Simulation summary

compound	space group	system	functional	remark	result
(1 1 0) tetragonal Ti3MoRh2 surface	#123	6.6 Å film	vdW-DF3-opt1	-	density of electronic states g(E) within roughly 0.2 eV on either side of the Fermi level 1.026 states/eV per atom
(0 0 1) orthorhombic NiCuAl surface	#63	7.6 Å film	HSE12s	-	density of electronic states g(E) within roughly 0.2 eV on either side of the Fermi level 0.313 states/eV per atom
(10-10) trigonal RhNi2Te6 surface	#162	17.5 Å film	LDA	-	density of electronic states g(E) within roughly 0.2 eV on either side of the Fermi level 0.570 states/eV per atom
(11-20) hexagonal SrPtSb surface	#187	11.3 Å film	MS-B86bl	-	density of electronic states g(E) within roughly 0.2 eV on either side of the Fermi level 0.466 states/eV per atom
V9Ir	C2/m	-	HSE06	-	density of electronic states g(E) within roughly 0.2 eV on either side of the Fermi level 0.854 states/eV per atom
tetragonal Nb8Mn	#139	-	optPBE-vdW	-	density of electronic states g(E) within roughly 0.2 eV on either side of the Fermi level 1.183 states/eV per atom
(1 0 0) tetragonal Ir3RhAl4 surface	#139	6.3 Å film	HSE06	-	density of electronic states g(E) within roughly 0.2 eV on either side of the Fermi level 0.368 states/eV per atom
(10-10) hexagonal Zr3CuAl3Si2 surface	#189	17.4 Å film	HSE06	-	density of electronic states g(E) within roughly 0.2 eV on either side of the Fermi level 0.372 states/eV per atom
MoPt5	-	(010)-cut slab, about 12 Å thick, with Ni for the outermost Pt	r²SCAN	-	density of electronic states g(E) within roughly 0.2 eV on either side of the Fermi level 1.125 states/eV per atom
(1 1 0) tetragonal Ti2Ag5 surface	#139	8.2 Å film	WC	-	density of electronic states g(E) within roughly 0.2 eV on either side of the Fermi level 0.756 states/eV per atom
CrNbCN	R3m	(11-20) surface, 9.2 Å film	PBEsol	-	density of electronic states g(E) within roughly 0.2 eV on either side of the Fermi level 0.540 states/eV per atom; spin polarization near the Fermi level -8.69 %; largest single-site spin moment (m_max) 1.510 μ_B
(0 1 0) orthorhombic MgPdF4 surface	#65	13.3 Å film	r²SCAN	-	density of electronic states g(E) within roughly 0.2 eV on either side of the Fermi level 0.477 states/eV per atom
(0 1 0) orthorhombic Mn6Co5Ga surface	#65	6.0 Å film	HSE06	-	density of electronic states g(E) within roughly 0.2 eV on either side of the Fermi level 0.237 states/eV per atom; largest single-site spin moment (m_max) 4.098 μ_B
BaRu2O6	Pbam	(010) surface, 10.1 Å film	PBEsol	-	density of electronic states g(E) within roughly 0.2 eV on either side of the Fermi level 0.737 states/eV per atom
(10-10) hexagonal Ta2VFe3 surface	#194	12.6 Å film	PBEsol	-	density of electronic states g(E) within roughly 0.2 eV on either side of the Fermi level 1.400 states/eV per atom; spin polarization near the Fermi level -11.60 %; largest single-site spin moment (m_max) 1.916 μ_B
(11-20) trigonal BaLaZn2Si2 surface	#164	6.4 Å film	HSE06	doubtful	density of electronic states g(E) within roughly 0.2 eV on either side of the Fermi level 0.333 states/eV per atom
Sr3Mg2	P4/mmm	(101) surface, 12.3 Å film	r2SCAN+SOC	doubtful	density of electronic states g(E) within roughly 0.2 eV on either side of the Fermi level 0.923 states/eV per atom
tetragonal Ag4CuZn5	#123	-	vdW-DF-C09	-	density of electronic states g(E) within roughly 0.2 eV on either side of the Fermi level 0.249 states/eV per atom
(1 0 0) orthorhombic TaRh2 surface	#65	5.8 Å film	LDA	-	density of electronic states g(E) within roughly 0.2 eV on either side of the Fermi level 0.680 states/eV per atom
Ba2Au3	R-3m	(10-11) surface, 12.2 Å film	PBEsol+D3	-	density of electronic states g(E) within roughly 0.2 eV on either side of the Fermi level 0.584 states/eV per atom
YZr4Ru5	P4/mmm	(110) surface, 6.9 Å film	PBEsol	-	density of electronic states g(E) within roughly 0.2 eV on either side of the Fermi level 1.026 states/eV per atom
(1 0 0) tetragonal SrGaN surface	#129	9.4 Å film	WC	-	density of electronic states g(E) within roughly 0.2 eV on either side of the Fermi level 0.252 states/eV per atom
(0 0 1) tetragonal V4W3 surface	#139	10.6 Å film	optB88-vdW	-	density of electronic states g(E) within roughly 0.2 eV on either side of the Fermi level 1.357 states/eV per atom
(1 0 1) tetragonal Sc5PtNi4 surface	#123	9.3 Å film	WC	-	density of electronic states g(E) within roughly 0.2 eV on either side of the Fermi level 0.724 states/eV per atom
(1 1 0) tetragonal SrCuGe surface	#109	4.6 Å film	r2SCAN+D3(BJ)	-	density of electronic states g(E) within roughly 0.2 eV on either side of the Fermi level 0.402 states/eV per atom
Zr3CoSi2	Pnma	(001) surface, 10.3 Å film	HSE06	-	density of electronic states g(E) within roughly 0.2 eV on either side of the Fermi level 0.557 states/eV per atom
(1 1 0) monoclinic Sc3Ag2Ga4 surface	#12	11.8 Å film	r²SCAN	-	density of electronic states g(E) within roughly 0.2 eV on either side of the Fermi level 0.456 states/eV per atom
RuCuAl2	Fm-3m	-	PBEsol	-	density of electronic states g(E) within roughly 0.2 eV on either side of the Fermi level 0.401 states/eV per atom; ⟨vF⟩ 6.865 10⁵ m/s; modulus of rigidity (Hill average) 56.38 GPa; aggregate Young's modulus Y (VRH) 152.7 GPa; c11 200.6 GPa; c12 162.2 GPa
hexagonal WCoGe	#189	-	r²SCAN	-	density of electronic states g(E) within roughly 0.2 eV on either side of the Fermi level 0.515 states/eV per atom; spin polarization near the Fermi level -16.14 %; largest single-site spin moment (m_max) 1.159 μ_B
(1 0 0) orthorhombic IrAgGe2 surface	#31	7.4 Å film	PBEsol	-	density of electronic states g(E) within roughly 0.2 eV on either side of the Fermi level 0.378 states/eV per atom
(1 0 0) tetragonal V5GaAl2 surface	#139	9.1 Å film	HSE06	-	density of electronic states g(E) within roughly 0.2 eV on either side of the Fermi level 0.506 states/eV per atom
(0 0 1) cubic Ti4MnSe8 surface	#216	15.5 Å film	r²SCAN	-	density of electronic states g(E) within roughly 0.2 eV on either side of the Fermi level 0.448 states/eV per atom; spin polarization near the Fermi level 88.22 %; largest single-site spin moment (m_max) 4.369 μ_B